Computed values

Crystal & Symmetry & System & Theory & Remark & Result \\
\hline
monoclinic Ni$_{7}$PdSi$_{8}$ & Cm, No. 8 & -2% biaxial strain in the (001) plane & DFT (PBEsol) & - & lattice constant a 10.15 Å; lattice constant b 6.572 Å; lattice constant c 7.650 Å; density 6.440 g/cm³; mean distance to the nearest neighbour 2.269 Å; shortest distance from Ni to its first shell of neighbours 2.237 Å \\
L12 PdCu3 & Pm-3m & - & LDA (VWN) & doubtful & mean Fermi velocity 6.200 10⁵ m/s \\
Y5Ni15B4 & P4/mmm & - & DFT (PBE) & - & net moment 0.00 μB per atom \\
rhombohedral ordered InTe$_{0.5}$S$_{0.5}$ & R$\bar{3}$m, No. 166 & - & DFT (PBEsol) & - & volume 25.2 Å³ per atom \\